Computed values

diamond cubic Si [No. 227], Au-F pair (Au_{Si}–F_{i}), ground-state configuration in each charge state by r2SCAN meta-GGA (remark: the spin is unsure) -> P_min (q = 0), lowest principal value of the elastic dipole tensor Pij (P > 0 for expansion) 4.7 eV, second-largest principal component of the elastic dipole tensor for charge state 0 (positive if the defect expands the lattice) 5.5 eV, P1 in the 0 charge state (elastic dipole principal values ordered P1 ≥ P2 ≥ P3, positive for dilatation of the crystal) 19.0 eV
N on O's site near the interface of amorphous HfO2 on amorphous InGa3Zn2O8, 1.5 Å into the amorphous InGa3Zn2O8 from interface 1, at a site bonded to 2 Ga + 1 Hf by r2SCAN meta-GGA (remark: one site in one model; a nearby site is lower; a lower state of another sort isn't counted; includes a wider rearrangement of the stack; not converged with the cell's size; an unsure charge correction; its depth differs with its charge; the same calculation in HSE06 missed its lab check) -> U_eff (q = +4) 0.32 eV, U_eff (q = +3) 0.21 eV
MgO [Fm-3m], Fe on Mg's site, net spin 4 μB at charge 0 and 3 μB at charge -1 by DD-r2SCAN (remark: such values missed their lab check) -> relaxation energy in charge state 0, from the equilibrium geometry of charge state -1 1.32 eV, mean number of phonons emitted (Huang–Rhys factor) on relaxing in charge state 0 from the charge -1 geometry 17, ħω_eff, charge state q = 0, along the 0/-1 configuration coordinate 72 meV, relaxation energy in charge state -1, from the equilibrium geometry of charge state 0 1.30 eV, mean number of phonons emitted (Huang–Rhys factor) on relaxing in charge state -1 from the charge 0 geometry 17, ħω_eff, charge state q = -1, along the 0/-1 configuration coordinate 71 meV
rutile SnO2, Sn-site Co, net magnetization 3 μB (q = 0), 4 μB (q = -1), metastable geometry for q = 0 by DD-r2SCAN (remark: such values missed their lab check) -> FWHM at 0 K of the luminescence from electron capture by a centre of charge 0 0.56 eV
ZrO2 with the monoclinic P21/c structure and dual cation substitution by Zn (6.25%) and W (6.25%), no applied stress, one SQS realization with cell contents Zr28Zn2W2O64 by r2SCAN+rVV10 -> effective coordination number of oxygen 3.3, mean bond distance of O to its bonded neighbours 2.118 Å
Ar diffusion along the coincidence interface of Rh(111) with Al-terminated α-Al2O3(0001), matched at 3:1 surface cells, rotated by 30°, Al2O3 strained by -2.2% and -2.2% by DFT (PBEsol) (remark: the same calculation in r2SCAN missed its lab check; an idealized interface; the cell's two interfaces act on each other across the thin layer) -> excess energy of Ar on a substitutional site over the most favorable Ar configuration there 1.19 eV, excess energy of the Ar_Rh–V_Rh defect complex over the most favorable Ar state there 0.00 eV
In-Ga-O in the amorphous phase (In:Ga at. ratio 1:5), O atom (of a hydroxyl; neighbours Ga at 1.98 Å (which has 6 O), In at 2.23 Å (7 O); H at 0.964 Å; 0.96 Å from the defect) at interstitial H (charge -1; as a hydroxyl; nearest metals Ga at 2.6 Å, In at 2.7 Å, Ga at 2.8 Å, Ga at 3.1 Å and Ga at 3.2 Å) by HSE06 on r2SCAN geometries (remark: such values missed their lab check; a learned potential made the glass; metals trap two of the electrons, and in HSE06 such forms are almost never as stable as charge +1; includes a lasting rearrangement of the glass) -> ¹⁷O quadrupole coupling constant (C_Q) -7.33 MHz, quadrupole asymmetry parameter η 0.71
Pt(SO4)2(H2O)2²⁻ ion in water solution, square planar, singlet, ligand bound by 2 sulfuryl O; ligand, in any protonation state: sulfate by ωB97M-V/SMD//B3LYP-D4 with no outer waters -> Pt partial atomic charge (IAO) 0.89 e, average net charge per SO4 ligand from IAO population analysis -1.57 e, mean IAO fragment charge per aquo ligand 0.13 e, highest IAO charge on any H atom 0.439 e
amorphous In-Ga-Zn-O (In:Ga:Zn = 1:4:1), In atom (bonded to 6 O; 3.24 Å from the defect) at an O vacancy (charge +2; the missing O was bonded to 1 In and 2 Ga; nearest metals In at 1.8 Å, Ga at 2.2 Å, Ga at 2.5 Å, In at 3.2 Å and Ga at 3.5 Å) by LAK on r2SCAN geometries (remark: such values missed their lab check, which had only other elements; a learned potential made the glass; includes a lasting rearrangement of the glass) -> ¹¹⁵In nuclear quadrupole coupling constant (C_Q) -68 MHz
near-interface V_Si at SiO2/4H-SiC(1-100), at a depth of 1.9 Å in the 4H-SiC from interface 1, site bound to 4 C by HSE06 hybrid DFT (remark: one site in one model; a metastable level; this method missed its lab check) -> trap energy ET − EV for the -1/-2 transition, with EV of 4H-SiC 2.44 eV, -1/-2 defect level measured down from the conduction-band bottom of 4H-SiC 0.69 eV, Et − Ev (-1/-2), a-SiO2 4.59 eV, thermodynamic transition level (-1/-2), energy below the conduction band minimum of amorphous SiO2 2.88 eV
orthorhombic Hf0.5Zr0.5O2 between W(001) electrodes with 6.0 more O per nm², added O atom (bonded to 2 Zr at 2.04 to 2.06 Å and 1 W at 2.07 Å; 1.9 Å into the orthorhombic Hf0.5Zr0.5O2 from the electrode's outer plane that the polarization points towards) at interstitial O (1.9 Å into the orthorhombic Hf0.5Zr0.5O2 from the electrode's outer plane that the polarization points towards) in a stack by LAK ΔSCF on r2SCAN geometries (remark: atoms' shifts narrowly missed their lab check; one small model of the interface; the stack has a lower, rebuilt form; includes a wider rearrangement of the stack; the oxide's binding energies are probably too high) -> Fermi-level-referenced O 1s binding energy (calibrated with one measured line) 530.05 eV
In-Zn-O in the amorphous phase (In:Zn at. ratio 1:5), O atom (bonded to 4 Zn at 1.93 to 2.05 Å), defect-free, melt-quenched sample 3 by r2SCAN with semicore states (remark: such values missed their lab check; a learned potential made the glass) -> ¹⁷O quadrupole coupling constant (C_Q) -0.86 MHz
(0001) surface of α-Al2O3, hydroxylated with 15.3 bridging OH per nm², reaction O-H* + O-Ti(OH)3* → (O)2Ti(OH)2* + H2O (condensation; following O-H* + TiCl4 → O-TiCl3* + HCl and then O-TiCl3* + H2O → O-TiCl2(OH)* + HCl and then O-TiCl2(OH)* + H2O → O-TiCl(OH)2* + HCl and then O-TiCl(OH)2* + H2O → O-Ti(OH)3* + HCl; the grafted Ti is bonded to one O and two OH of the surface), lateral cell size 1.37 nm² by RPBE//r2SCAN+rVV10 (remark: not checked against measurements) -> reaction energy to the separated products 0.37 eV, reaction energy at the most stable site found, to the separated products 0.34 eV, ΔEr to the adsorbed state, before desorption 0.17 eV, gaseous product desorption energy 0.20 eV
wurtzite GaN [No. 186], Sc-vacancy pair (Sc_{Ga}–V_{Ga}), charge 0, spin 3/2, about Cs symmetry, nucleus: Ga with 4 N at 1.92 to 1.94 Å, 3.9 Å from the atom with the most spin, mean of 2 alike by DD-PBE0 on HSE06 geometries (remark: the isotropic part lacks core polarization) -> ⁶⁹Ga isotropic hyperfine coupling -31.0 MHz, ⁶⁹Ga anisotropic hyperfine parameter b (A∥ = a + 2b) -0.35 MHz
rutile TiO2 [No. 136], Ti-site Al, net spin moment: 2 μB for charge +1, 1 μB for charge 0 by HISS (remark: depends on the cell's size) -> offset ΔQ of the potential energy curve minima for charge states +1 and 0 3.10 amu^½ Å, largest atomic displacement between the +1 and 0 charge states 0.25 Å
Al4Sb3As [P-43m], Bi on Sb's site, an ordered alloy by HSE06 hybrid DFT -> stable dopant charge state q (the only one) 0.00 e
the reaction Rh(Cp)* + H* → Rh* + CpH* on Rh(100) by RPBE//rev-vdW-DF2 (remark: this method puts whole depositions too far uphill) -> ΔE_rxn (species adsorbed separately) 0.79 eV
B-substituted Si3Ge (P-4m2, 1.04% of Si atoms replaced, dopant density 3.8×10²⁰ cm⁻³), ordered alloy, periodic array of neutral dopants, site next to 4 Si, undoped r2SCAN lattice, site symmetry -42m, no SOC by HSE06 on r2SCAN geometries (remark: not checked against measurements; another form is close in energy, and other methods may prefer it) -> EV − EF 0.185 eV, conduction band minimum relative to the Fermi level 1.040 eV
H interstitial in an amorphous In-Ge mixed oxide (In:Ge = 5:1 by moles of metal), 155-atom supercell, sample 5 by r2SCAN meta-GGA (remark: a learned potential made the glass; not checked against measurements) -> all-O-site mean energy relative to the global minimum found, q = +1 0.85 eV, standard deviation of the O-site energies, all sites, +1 charge state 0.41 eV
zinc-blende GaAs [F-43m], Si on Ga's site next to a vacancy of Ga, charge -1, spin 1/2, about C1 symmetry, nucleus: As with 3 Ga at 2.45 Å, with the most spin by DD-PBE0 on HSE06 geometries -> spin-up minus spin-down electron count in the atom's Voronoi cell 0.357 electrons
o-HfO2 [No. 29], native O interstitial, net spin moment: 1 μB for charge +1, 0 μB for charge 0 by HISS + one-dimensional multiphonon theory with HSE06 coupling (remark: one charge is never the lowest (negative U); such values missed their lab check badly, and real capture can be far faster) -> direct multiphonon hole capture cross-section at 300 K, charge state 0 8.5e-16 cm²
InP [No. 216], Ge on In's site at the P core of the perfect 60° dislocation, Burgers vector 1/2⟨110⟩, line along ⟨110⟩, glide plane (111), core structure: glide set, with a 5/7 ring and a single period, one defect per 16.7 Å of line by HSE06 on r2SCAN geometries (remark: the same calculation in r2SCAN missed its lab check in Si; includes the potential of a charged line, which depends on the cell) -> dislocation binding energy of the defect with charge +1, positive if attractive 0.75 eV
bare θ-TaN(0001), ending in Ta, surface Ta atom (bonded to H and 3 N; level with the adsorbate-free surface's top heavy atom; one of 2 alike) beside reacted hexafluoroacetylacetone (enol) (split into C5HF6O2 (on Ta) and H (on Ta)), at a coverage of 1.12/nm² by PBEsol ΔSCF on r2SCAN+rVV10 geometries (remark: its lab check passed, but had no case like this; the surface is metastable, as it has a lower form; other products may be lower) -> Ta 4f7/2 BE shift from the substrate signal -0.57 eV
V_O–S complex near the a-SiO2/a-InGaZnO4 interface, 3.3 Å deep in a-InGaZnO4, measured from interface 1 by HISS (remark: one site in one model; includes a wider rearrangement of the stack; a lower structure may be missing; the passivant doesn't stay bonded at the defect; an unsure charge correction; not checked against measurements) -> energy of the passivation reaction exchanging atoms with orthorhombic S8 (negative if exothermic), Fermi energy at mid-gap of amorphous InGaZnO4 -5.10 eV, passivation reaction energy (negative if exothermic) from H2S, releasing H2, Fermi level at mid-gap of amorphous InGaZnO4 -4.61 eV
reaction Sc(Me-amd)Cp2* + H* → Sc(Me-amd)(Cp)* + CpH* on Al/Sc-terminated Al3Sc(111) precovered with 6.9 H per nm², 2.03 nm² cell, Me-amd: N,N'-dimethylacetamidinate by optB88-vdW//rev-vdW-DF2 (remark: the same calculation in rev-vdW-DF2 missed its lab check on clean surfaces' barriers; the layer rearranges into a higher form than its reference, and a lower one may exist; the search may have missed a lower arrangement of the layer; the barrier may be too low, as DFT didn't follow the whole path; DFT didn't follow the whole path; the saddle is mainly another motion than the bond's breaking) -> activation energy relative to the separately adsorbed reactants 1.63 eV
Ir(hfac)(CO)2* → Ir(hfac)(CO)* + CO* step on an iridium(211) surface precovered with 5.5 hydrogen atoms per nm², 1.82 nm² cell, hfac: hexafluoroacetylacetonate by harmonic transition-state theory on r2SCAN+rVV10//rev-vdW-DF2 (remark: the same calculation in rev-vdW-DF2 missed its lab check on clean surfaces' barriers; may be too fast, as any rise to the separated fragments isn't counted) -> log10 of the forward rate constant in s⁻¹ at 200 °C 12.4, log10 of the forward rate constant in s⁻¹ at 300 °C 12.5, log10 of the forward rate constant in s⁻¹ at 400 °C 12.5, log10(reaction probability per collision from the gas) at 300 °C, site blocking by the layer ignored 0.0
AlAs [No. 216], uniaxial tension along [111] superimposed on a constant hydrostatic pressure of 4 GPa, other stress components relaxed, stress and strain relative to the hydrostatic state by r2SCAN meta-GGA -> separation of the aluminum–arsenic neighbours most extended by the load at 0% applied tensile strain 2.419 Å, separation of the aluminum–arsenic neighbours most extended by the load at 1% applied tensile strain 2.430 Å, separation of the aluminum–arsenic neighbours most extended by the load at 2.5% applied tensile strain 2.449 Å, separation of the aluminum–arsenic neighbours most extended by the load at 5% applied tensile strain 2.485 Å, separation of the aluminum–arsenic neighbours most extended by the load at 7.5% applied tensile strain 2.527 Å, separation of the aluminum–arsenic neighbours most extended by the load at 10% applied tensile strain 2.575 Å
SiH2(OH)-SiH3 + OH⁻ + N(CH3)4⁺ (aqueous Si–Si cleavage, Si cluster model), 1 M pre-complexed etchant, +3 explicit H2O, associative route by ωB97M-V/C-PCM//B3LYP-D4 (remark: this method missed its lab check) -> relative free energy of the product complex (PC) at 25 °C, with the sum of the isolated reactants set to zero -119.3 kJ mol⁻¹
the reaction SiH3SiH2SiH2* → SiH2SiH2* + SiH3* on Sc/Si-terminated ScSi(010) (axes c < a < b) by harmonic transition-state theory on r2SCAN+rVV10//rev-vdW-DF2 (remark: the same calculation in rev-vdW-DF2 missed its lab check on barriers; an adsorbate has partly split) -> log10 of the forward rate constant in s⁻¹ at 200 °C 8.2, log10 of the forward rate constant in s⁻¹ at 300 °C 8.9, log10 of the forward rate constant in s⁻¹ at 400 °C 9.5
zinc-blende Si0.5Ge0.5, Si-site Ir, an ordered alloy, charge -1, atom: Si with 4 Ge at 2.39 to 2.40 Å, 4.1 Å from the defect by PBEsol ΔSCF on r2SCAN geometries (remark: such values missed their lab check; metastable, as the same atoms form a lower defect; the ground state's spin is unsure; one k-point can split like atoms by about 0.3 eV; the frozen core may make Si's shifts 10 to 20% too large) -> Si 2p core-level shift relative to the perfect crystal -0.44 eV
dissociation of adsorbed SiH2I2 into adsorbed SiHI2 and adsorbed H on the Si-terminated (011) surface of IrSi (b < a < c setting) precovered with 7.6 Si per nm², lateral cell area: 1.57 nm² by optB88-vdW//rev-vdW-DF2 (remark: the same calculation in rev-vdW-DF2 missed its lab check on clean surfaces' barriers; it binds differently on the clean surface) -> difference in gas-referenced transition-state energy between the covered and clean surfaces (covered − clean) 0.21 eV
amorphous In-Ga-Zn-O (In:Ga:Zn = 2:1:3), In atom (bonded to 6 O; 3.62 Å from the defect) at interstitial H (charge -1; as a hydroxyl; nearest metals In at 2.3 Å, In at 2.5 Å, Zn at 2.5 Å, Zn at 2.6 Å and Zn at 2.7 Å) by r2SCAN meta-GGA (remark: such values missed their lab check, which had only other elements; a learned potential made the glass; metals trap two of the electrons, and in HSE06 such forms are almost never as stable as charge +1) -> ¹¹⁵In nuclear quadrupole coupling constant (C_Q) 177 MHz, quadrupole asymmetry parameter η 0.88